compound & space group & case & method & remark & result \\
\hline
β-Si3N4 & P63/m & interstitial N, net spin 1 μB at charge -2 and 0 μB at charge -3, in a metastable form at charge -3 & DD-r²SCAN & one charge is never the lowest (negative U); such values missed their lab check & relaxation energy (charge -2, from the geometry of charge -3) 1.32 eV; Huang Rhys factor (charge -2, from the geometry of charge -3) 18; effective phonon energy (charge -2, along the -2/-3 configuration coordinate) 68 meV; relaxation energy (charge -3, from the geometry of charge -2) 1.48 eV; Huang Rhys factor (charge -3, from the geometry of charge -2) 20; effective phonon energy (charge -3, along the -2/-3 configuration coordinate) 71 meV \\
monoclinic hafnium oxide & - & F$_\text{O}$–H$_\text{i}$, at the O site with 3 Hf neighbors (average distance 2.08 Å), spin moment 0 μB in the 0 charge state and 1 μB in the -1 charge state & HISS & one charge is never the lowest (negative U); such values missed their lab check & relaxation energy (charge 0, from the geometry of charge -1) 1.14 eV; Huang Rhys factor (charge 0, from the geometry of charge -1) 29; effective phonon energy (charge 0, along the 0/-1 configuration coordinate) 34 meV; effective phonon energy (charge -1, along the 0/-1 configuration coordinate) 31 meV \\
4H-silicon carbide & P6$_{3}$mc & Fe$_\text{i}$, total spin moment of 1 μB in the -1 charge state and 0 μB in the -2 charge state & HISS & such values missed their lab check & relaxation energy (charge -1, from the geometry of charge -2) 0.38 eV; Huang Rhys factor (charge -1, from the geometry of charge -2) 5.6; effective phonon energy (charge -1, along the -1/-2 configuration coordinate) 61 meV; relaxation energy (charge -2, from the geometry of charge -1) 0.35 eV; Huang Rhys factor (charge -2, from the geometry of charge -1) 5.2; effective phonon energy (charge -2, along the -1/-2 configuration coordinate) 60 meV \\
silicon & - & Sn$_\text{Si}$–Si$_\text{i}$, net spin moment: 1 μB for charge +1, 0 μB for charge 0, metastable defect configuration for charge +1 & hybrid DFT (HSE06) & one charge is never the lowest (negative U); it has rearranged away from the named sites; the pair isn't bound at some charges; such values missed their lab check & relaxation energy (charge +1, from the geometry of charge 0) 0.55 eV; relaxation energy (charge 0, from the geometry of charge +1) 0.23 eV \\